DFT results

formula & symmetry & case & theory & remark & result \\
\hline
gas-phase reaction SiCl3N(C(CH3)(NCH3))(CH3) → CH3NC(CH3)NCH2 + SiHCl3 & - & - & PBE0-D3(BJ) & not checked against measurements & reaction enthalpy at 298 K 227.6 kJ/mol; reaction entropy at 298 K and 1 bar 186 J/(mol K) \\
cerium-doped HfO$_2$, antipolar orthorhombic phase (Pbca), dopant concentration 6.25% of cation sites & - & in-plane lattice fixed to the polar phase's (111) plane at +1% biaxial strain, most stable orientation of this phase, one Hf$_{30}$Ce$_2$O$_{64}$ special quasirandom structure & DFT-r2SCAN & not checked against measurements & shortest edge of the pseudocubic cell 5.069 Å; middle edge of the pseudocubic cell 5.106 Å; longest edge of the pseudocubic cell 5.273 Å \\
gas-phase dissociative ionization e⁻ + PPhCl2 → PCl2 + Ph⁺ + 2 e⁻ & - & - & r2SCAN-D4//ωB97X-D3(BJ) & not checked against measurements & thermochemical threshold energy at 0 K 11.34 eV \\
single Cu adatom on the Mo(110) surface whose outermost layer is one-quarter Au & - & - & DFT-PBEsol & not checked against measurements; the added element's arrangement is assumed & hopping diffusion barrier in the easiest direction 0.579 eV; barrier for exchange with a surface atom 0.598 eV \\
tetragonal TiBaO$_3$ & P4mm, No. 99 & Fe$_{Ba}$ defect & DFT-r2SCAN & the perfect host is probably unstable at 0 K & Bader charge of the Fe atom (defect charge +2) 1.80 e; Bader charge of the Fe atom (defect charge +1) 1.54 e; Bader charge of the Fe atom (defect charge 0) 1.36 e \\
RhH(PF$_3$)* → RhH* + PF$_3$* on Rh(111) & - & - & harmonic transition-state theory on RPBE//rev-vdW-DF2 & a ligand is bound by another atom than usual & log10 of the forward rate constant in s⁻¹ (200 °C) 11.9; log10 of the forward rate constant in s⁻¹ (300 °C) 12.1; log10 of the forward rate constant in s⁻¹ (400 °C) 12.3 \\
CuBaSb & P6$_3$/mmc, No. 194 & cell and coordinates from the r²SCAN meta-GGA & DFT-r2SCAN & without dispersion, so weakly bound layers or chains may lie too far apart; its Fermi surface is small, so slight doping could change this greatly; it has a gap, or nearly one, in some functional, so may be no metal & ballistic conductance per area (across the (0001) plane) 0.0131 ×10¹⁵ S/m²; ballistic conductance per area (across the (10-10) plane) 0.0223 ×10¹⁵ S/m²; ballistic conductance per area (across the (11-20) plane) 0.0223 ×10¹⁵ S/m²; ballistic conductance per area (across the (10-11) plane) 0.0213 ×10¹⁵ S/m² \\
wurtzite Al0.67Sc0.33N with Gd on 4.17% of the cation sites & - & stress-free, one quasi-random Al30Sc16Gd2N48 cell, lowest unconstrained path found for polarization reversal in 48 formula units & r2SCAN+rVV10 & 4f levels left out & volume per cation site (at the transition state) 23.77 Å³; c/a ratio (at the transition state) 1.494; calculated band gap (at the transition state) 2.9 eV \\
m-HfO$_2$ & - & Na$_{Hf}$ defect, charge -2, spin 1/2, about C1 symmetry, nucleus: O with 2 Hf at 2.04 to 2.10 Å, 1 O at 2.15 Å and 1 Na at 2.36 Å, with the most spin & DFT-HSE06 & this charge is never the stable one & principal ¹⁷O hyperfine value (smallest in size) 70.6 MHz; principal ¹⁷O hyperfine value (middle in size) 72.9 MHz; principal ¹⁷O hyperfine value (largest in size) -259 MHz; core-polarization part of the isotropic ¹⁷O hyperfine coupling 95.0 MHz \\
InP & - & V$_{P}$ defect, net magnetization 1 μB (q = +2), 0 μB (q = +1) & DFT-r2SCAN & one charge is never the lowest (negative U); one charge would lose its carrier to a band; from an extrapolated curve; such values missed their lab check & relaxation energy (charge +2, from the geometry of charge +1) 0.51 eV \\
H-covered GaP(001)-2×2 & - & reaction In(CH3)3(g) + H* → In(CH3)2* + CH4(g) (exchange with a surface group; the molecule's C atom bonds to the surface group's H atom, and the rest of the molecule stays on the surface) at a surface P atom, one H on each dimer, 1.18 nm² cell & RPBE//r2SCAN+rVV10 & not checked against measurements & adsorption energy before reaction (negative if bound) 0.11 eV; reaction energy (from the separated reactants to the separated products) -1.11 eV; reaction energy (from the separated reactants to the adsorbed products, before desorption) -0.94 eV; desorption energy of the gaseous product -0.18 eV \\
Pd_4 cluster adsorbed on W(110) & - & lowest-energy structure found, unreacted with the surface & DFT-PBEsol & the same calculation in r2SCAN+rVV10 missed its lab check & binding energy per atom against isolated adatoms (positive if bound) 0.12 eV; energy to detach one atom as an isolated adatom 0.19 eV; energy per atom relative to the bulk metal -0.71 eV; binding energy per atom against free atoms (positive if bound) 5.15 eV; energy to split into adsorbed clusters of 2 and 2 atoms 0.27 eV \\
wurtzite AlN:Be (12.5% of cation sites) with compensating N vacancies (4.17% of N sites) & - & fully relaxed, single Al$_{42}$Be$_6$N$_{46}$ SQS & r2SCAN+rVV10 & - & mean Born effective charge of Al (perpendicular to c) 2.50 e; mean Born effective charge of Al (along c) 2.65 e; mean Born effective charge of Be (perpendicular to c) 1.60 e; mean Born effective charge of Be (along c) 1.69 e; mean Born effective charge of N (perpendicular to c) -2.49 e; mean Born effective charge of N (along c) -2.64 e \\
gas-phase reaction Ru(cod)(CO)3 → Ru(CO)3 + cod & - & cod: 1,5-cyclooctadiene & a collision-limit estimate on r2SCAN-D4//PBE0-D3(BJ) with Lindemann falloff & not checked against measurements & log10 of an upper bound on the rate constant in s⁻¹ (300 °C, in 100 Pa of N2) -1.7 \\
Cu (fcc) sigma-9 (221)[1$\bar{1}$0] symmetric tilt boundary containing In & - & solute concentration at the boundary of 1 atom/0.77 nm² & DFT-r2SCAN & this method missed its lab check & segregation energy from a substitutional site in bulk Cu (negative if bound) (most stable site) -0.33 eV \\
free pair of neutral silicon and platinum atoms & - & lowest-energy electronic solution found, vs. two non-interacting atoms & scalar-relativistic LDA & not checked against measurements & interaction energy (0.25 Å apart) 10147.5 eV; interaction energy (0.3 Å apart) 6487.8 eV; interaction energy (0.35 Å apart) 4357.9 eV; interaction energy (0.4 Å apart) 3031.1 eV; interaction energy (0.45 Å apart) 2152.2 eV; interaction energy (0.5 Å apart) 1554.0 eV \\